Calculated properties

Formula & Space group & Method & Result \\
\hline
K2PbO3 & Cmc21, orthorhombic & DFT-HSE06 & electronic contribution to the dielectric constant 3.17; min. optical phonon freq. (Γ point) 75 1/cm; max. Gamma-point phonon frequency (incl. LO/TO splitting) 633 1/cm \\
K2NiF6 & Fm-3m, cubic & DFT-r2SCAN & electronic contribution to the dielectric constant 2.35 \\
KZnAs & P63/mmc, hexagonal & DFT-r2SCAN & electronic contribution to the dielectric constant 8.27 \\
CaSnF6 & Fm-3m & DFT-r2SCAN & electronic contribution to the dielectric constant 1.84; min. optical phonon freq. (Γ point) -24 1/cm; max. Gamma-point phonon frequency (incl. LO/TO splitting) 643 1/cm \\
Sr2YSbO6 & Fm-3m, cubic & DFT-r2SCAN & electronic contribution to the dielectric constant 3.67; min. optical phonon freq. (Γ point) -170 1/cm; max. Gamma-point phonon frequency (incl. LO/TO splitting) 819 1/cm \\
MgZrF6 & Fm-3m, cubic & DFT-PBEsol & electronic contribution to the dielectric constant 2.04; min. optical phonon freq. (Γ point) 27 1/cm; max. Gamma-point phonon frequency (incl. LO/TO splitting) 653 1/cm \\
MgSnF6 & Fm-3m, cubic & DFT-PBEsol & electronic contribution to the dielectric constant 1.97; min. optical phonon freq. (Γ point) -43 1/cm; max. Gamma-point phonon frequency (incl. LO/TO splitting) 660 1/cm \\
KNaTe & P63/mmc, hexagonal & DFT-r2SCAN & electronic contribution to the dielectric constant 4.17 \\
Na2SiO3 & Cmc21, orthorhombic & DFT-HSE06 & electronic contribution to the dielectric constant 2.27; min. optical phonon freq. (Γ point) 141 1/cm; max. Gamma-point phonon frequency (incl. LO/TO splitting) 1115 1/cm \\
Ca2SbCl & R-3m, rhombohedral & DFT-r2SCAN & electronic contribution to the dielectric constant 5.97 \\
Rb2SiF6 & Fm-3m, cubic & DFT-r2SCAN & electronic contribution to the dielectric constant 1.88; min. optical phonon freq. (Γ point) 83 1/cm; max. Gamma-point phonon frequency (incl. LO/TO splitting) 791 1/cm \\